First-principles data

crystal & case & theory & remark & result \\
\hline
H absorbed interstitially just beneath the NiSi(010) surface with Ni/Si termination & axes b < a < c, H adlayer of 10.4 atoms/nm² (6 per cell), minimum-energy site at depth 2.15–4.3 Å for the most weakly bound atom, with the rest left on the surface & rev-vdW-DF2 & - & largest atomic displacement in the host lattice caused by all the cell's hydrogen atoms together 0.14 Å; total host strain energy E_strain from all H atoms in the cell 0.44 eV \\
Ag_Al substitutional defect at the θ-CuAl₂ (211) twin interface & 2.71 solute atoms/nm² & r²SCAN & may include another fault beside the boundary & shortest silver-aluminum distance 2.57 Å; shortest silver-copper distance 2.62 Å; Bader partial charge on the Ag solute -1.06 e; extra boundary-normal displacement of the grains compared with the clean boundary (positive = expansion) 0.06 Å \\